Calculated properties

compound & space group & case & theory & electron work function [eV] \\
\hline
ScPtAl & Pnma & (001) surface, 15.0 Å film & HSE & 3.56 \\